DFT results

With r²SCAN+rVV10, we obtain for wurtzite AlN with Mg on 16.7% of the cation sites and Ta on 8.33% of the cation sites ((0001) film at +3% biaxial strain, one quasi-random Al36Mg8Ta4N48 cell) a density of 3.905 g/cm³, an effective polar phonon frequency (perpendicular to c) of 590 cm-1 and an effective polar phonon frequency (along c) of 521 cm-1.

Calculations on the surface step TaBr* + H* → Ta* + HBr* over Al-terminated Al3Ta(110) with harmonic transition-state theory on r²SCAN+rVV10//rev-vdW-DF2 (remark: the same calculation in rev-vdW-DF2 missed its lab check on barriers; a lower minimum lies just before the saddle) yield a log10 of the forward rate constant in s⁻¹ (200 °C, per site at unit coverages) of -11.7, a log10 of the forward rate constant in s⁻¹ (300 °C, per site at unit coverages) of -7.4 and a log10 of the forward rate constant in s⁻¹ (400 °C, per site at unit coverages) of -4.3.

With LDA, we obtain for polar orthorhombic (Pca21) ZrO2 with Lu on 6.25% of the cation sites and compensating vacancies on 1.56% of the O sites ((001) film, biaxial strain ε = 0%, one quasi-random cation arrangement in a Zr30Lu2O63 cell) (remark: not checked against measurements) a lattice constant a of 5.215 Å, a lattice constant b of 5.026 Å and a lattice constant c of 5.054 Å.

Calculations on OH on a-SiO2 with 4.1 F per nm² (molecularly adsorbed at 0.69 per nm²) with r²SCAN+rVV10 (remark: not checked against measurements; one small patch, and a learned potential made the glass; the surface is metastable, as it has a lower form) yield an adsorption energy (negative if bound) of -0.51 eV.

Calculations on polar orthorhombic (Pca21) ZrO2 with Gd on 12.5% of the cation sites and compensating vacancies on 3.12% of the O sites (stress-free, one quasi-random Zr28Gd4O62 cell, single domain, axis 1 the long one and 3 along the polarization as counted from fluorite) with r2SCAN (remark: not checked against measurements; a more distorted form of the stress-free polar phase is lower) yield a piezoelectric constant e33 of -0.91 C/m², a piezoelectric constant e31 of -0.57 C/m², a piezoelectric constant e32 of -1.14 C/m², a piezoelectric constant e15 of -0.02 C/m² and a piezoelectric constant e24 of 0.81 C/m².

Calculations on the reaction WF6 → WF5* + F* at a full inhibitor layer of acetylacetone (enol) (bound by Hacac + NH2* → C5H7O2* + NH3; 3.4 per nm²) on amorphous Si3N4 with surface densities of 4.3 NH2 and 4.3 NH per nm² (in-plane cell area 1.16 nm²) with rev-vdW-DF2//r²SCAN+rVV10 (remark: not checked against measurements; from a constrained structure, not a true saddle; its edge-sharing tetrahedra may be unusually reactive; one patch of a glass that a learned potential made; the slab has a lower form) yield a transition-state energy (relative to the separated reactants) of 1.40 eV and a shift of the transition-state energy by the inhibitor (inhibited less uninhibited surface, each at its best site) of 1.72 eV.

Calculations on MoO(OH)N* + H* → MoON* + H2O* on the Mo/N-terminated β-Mo2N(001) surface with rev-vdW-DF2 (remark: the saddle is only one stage's, and another may be higher; DFT didn't follow the whole path) yield a Mo-O distance in the transition state (breaking bond) of 3.30 Å, a O-H distance in the transition state (forming bond) of 0.98 Å, a magnitude of the transition state's imaginary frequency (rigid slab) of 185 cm-1, a net Bader charge on the adsorbate in the transition state of -1.07 e and a zero-point correction to the forward barrier of 0.13 eV.

With RPBE//rev-vdW-DF2, we obtain for the reaction IrH(PF3)4(g) + 9/4 O2(g) → Ir(s) + 4 POF3(g) + 1/2 H2O(g) (remark: this method missed its lab check, putting depositions too far uphill) an electronic reaction energy of -9.75 eV, a reaction free energy with each gas at 1 bar (200 °C) of -10.36 eV, a reaction free energy with each gas at 1 bar (300 °C) of -10.49 eV and a reaction free energy with each gas at 1 bar (400 °C) of -10.62 eV.

With PBEsol, we obtain for randomly located oxygen interstitial defects (O_i) in cobalt metal (Co) (space group P63/mmc) (concentration of 6.2 per 100 lattice sites, magnetic moments initialized parallel) a rough share of the projected density of states at the Fermi level (on Co) of 98 % and a rough share of the projected density of states at the Fermi level (on O) of 2 %.

With rev-vdW-DF2//r²SCAN+rVV10, we obtain for the removal of one surface atom as CuBr2(g) on Br-covered Cu(111) at a coverage of 18.2 Br atoms/nm², starting from the clean surface (0.66 nm² slab cell) (remark: not checked against measurements; a rebuilt layer, which a real surface needn't reach; an upper bound) a removal energy (at the easiest site found, with any ligands taken from the surface) of 1.08 eV.

Calculations on an O atom (bonded to 1 Ga and 3 Zn at 1.83 to 2.10 Å) in amorphous gallium zinc oxide with an atomic Ga:Zn ratio of 1:5 (non-defective cell, melt-quench realization 2) with HSE06 on r²SCAN geometries (remark: such values missed their lab check; a learned potential made the glass) yield a quadrupole coupling C_Q of ¹⁷O of -2.62 MHz.

With r2SCAN, we obtain for Be-substituted Pbca HfO2 (antipolar orthorhombic), Be/(all cations) = 6.25%, compensating O vacancy site fraction = 3.12% (stress-free, Hf30Be2O62 SQS supercell, one configuration) (remark: not checked against measurements) a shortest edge of the pseudocubic cell of 5.024 Å, a middle edge of the pseudocubic cell of 5.079 Å and a longest edge of the pseudocubic cell of 5.199 Å.

With B2GP-PLYP-D3(BJ)//ωB97X-D3(BJ), we obtain for the gas-phase dissociation RhCp(PMe3) → Rh(PMe3) + Cp (remark: not checked against measurements; a ground state's spin is unsure) a bond dissociation energy at 0 K of 2.94 eV.

Calculations on the gas-phase dissociative electron attachment e⁻ + AlMe(OiPr) → Al(OiPr) + CH3⁻ with PBE0-D3(BJ)//ωB97X-D3(BJ) (remark: not checked against measurements) yield a thermochemical threshold energy at 0 K of 1.54 eV.

Calculations on the aqueous oxidation of the Si-H bond of Si(OSiH3)3-H (a cluster model of silicon's native oxide) by H2O2 with H3O⁺ (multi-step oxidation pathway, 3 extra explicit waters, 1 mol L⁻¹ pre-associated etchant) with r²SCAN-D4/SMD//B3LYP-D4 (remark: this method missed its lab check) yield a Gibbs energy barrier at 25 °C (largest rise from the reactants or any minimum reached first) of 79.7 kJ/mol and a log10 of the Eyring rate per bond in s⁻¹ (25 °C, 1 mol/L of preassociated etchant) of -1.2.

Calculations on the reaction O-[C4H12NSi]* + HfCl4 → O-HfCl3* + [C4H12NSi]Cl* at a full inhibitor layer of bis(dimethylamino)dimethylsilane (bound by SiMe2(NMe2)2 + H* → SiC4H12N* + C2H7N; 2.0 per nm²), less one molecule per cell, on amorphous TiO2 with 4.1 OH per nm² (1.46 nm² cell, gas at 10 Pa) with transition-state theory on optB88-vdW//r²SCAN+rVV10 (remark: not checked against measurements; a higher saddle may lie on the way; one patch of a glass that a learned potential made; the product can fall back, so it assumes a further step that takes 1 s; with estimated vibrations) yield a log10 of the net rate per site in s⁻¹, ignoring competing reactions (150 °C) of -11.5, a log10 of the net rate per site in s⁻¹, ignoring competing reactions (250 °C) of -9.3 and a log10 of the net rate per site in s⁻¹, ignoring competing reactions (350 °C) of -7.9.

With HSE06 on r²SCAN geometries, we obtain for an O atom (bonded to 2 In and 1 Zn; 3.89 Å from the defect) at interstitial H (charge +1; as a hydroxyl; nearest metals In at 2.5 Å, In at 2.6 Å, In at 2.7 Å, Zn at 2.9 Å and Ga at 3.2 Å) in amorphous InGaZnO4 of low density (4.75 g/cm³) (remark: such values missed their lab check; a learned potential made the glass) a quadrupole coupling C_Q of ¹⁷O of 4.88 MHz.

Calculations on slip by 1/2[1-10] on (111) in BN (space group F-43m) (in the shuffle set, under 3% compressive strain along the plane's normal, counting the work against that constant stress) with PBEsol on r²SCAN geometries (remark: not checked against measurements) yield a unstable stacking fault energy (also relaxed sideways) of 7170 mJ/m².

Calculations on the V(Al)–H(i) center in wurtzite aluminium nitride (charge 0, spin 1, about Cs symmetry, nucleus: Al with 4 N at 1.87 to 1.89 Å, 1.87 Å from the atom with the most spin, mean of 2 alike, the higher in isotropic coupling's size of 2 such) with PBEsol on HSE06 geometries (remark: the isotropic part lacks core polarization) yield an isotropic ²⁷Al hyperfine coupling a of -11.3 MHz and an axial ²⁷Al hyperfine coupling b (A∥ = a + 2b) of 0.56 MHz.

With LDA, we obtain for wurtzite AlN doped with 33.3% Lu on the cation sites ((0001) film, biaxial strain ε = -2%, one quasi-random cation arrangement in an Al32Lu16N48 cell) (remark: the same calculation in r2SCAN+rVV10 missed its lab check) an optical permittivity perpendicular to c of 5.46 and an optical permittivity along c of 5.61.

Calculations on rock salt tin antimonide (space group Fm-3m) (r2SCAN-relaxed structure) with LAK (remark: without dispersion, so weakly bound layers or chains may lie too far apart) yield a product ρλ of resistivity and mean free path (constant mean free path) of 10.3 ×10⁻¹⁶ Ω m².

Calculations on the conversion of adsorbed CH2C(O)O and adsorbed oxygen into adsorbed CHC(O)O and adsorbed OH on Mo(110) with rev-vdW-DF2 (remark: not checked against measurements) yield a reaction energy (each species adsorbed separately) of 1.13 eV.

Calculations on the reaction Cl* + H* → HCl(g) (recombinative desorption) at neighbouring atoms of two dimers in one row (Ge-Cl and Ge-H) on otherwise clean Si(001)-2×1, with its top two layers of Ge (in-plane supercell area 2.36 nm²) with transition-state theory on HSE06-D3(BJ)//r²SCAN+rVV10 (remark: r2SCAN+rVV10 missed its lab check on barriers; a state with two lone dangling bonds may have a lower, spin-polarized form; the products lie above the transition state) yield a log10 of the rate constant of crossing the barrier in s⁻¹ (400 °C) of 3.8, a log10 of the rate constant of crossing the barrier in s⁻¹ (600 °C) of 5.9, a log10 of the rate constant of crossing the barrier in s⁻¹ (800 °C) of 7.2 and a log10 of the rate constant of crossing the barrier in s⁻¹ (1000 °C) of 8.1.

Calculations on an O atom (bonded to 1 In and 2 Zn; 1.64 Å from the defect) at an O vacancy holding two H (charge +2; as one H on metal and a hydroxyl; the missing O was bonded to 2 In and 2 Zn; nearest metals Zn at 2.0 Å, In at 2.1 Å, In at 2.6 Å, Zn at 3.0 Å and Zn at 3.0 Å) in amorphous indium zinc oxide with an atomic In:Zn ratio of 1:2 with HSE06 on r²SCAN geometries (remark: such values missed their lab check; a learned potential made the glass; the sign means little, as η is near 1) yield a quadrupole coupling C_Q of ¹⁷O of 2.91 MHz.